DFT results

Crystal & Case & Functional & Remark & ²H quadrupole coupling constant C_Q [MHz] & Asymmetry η$_{Q}$ of the quadrupole coupling tensor \\
\hline
amorphous InGaZnO4 & H atom (neighbours Ga at 1.66 Å (which has 3 O), Zn at 1.86 Å (3 O); nearest O at 2.74 and 2.77 Å) at an O vacancy holding one H (charge +1; as H on metal; the missing O was bonded to 1 In, 1 Ga and 1 Zn; nearest metals Ga at 2.0 Å, Zn at 2.0 Å, In at 2.5 Å, Zn at 3.2 Å and In at 3.4 Å) & LAK on r2SCAN geometries & such values missed their lab check, which had only other elements; a learned potential made the glass & 0.051 & 0.52 \\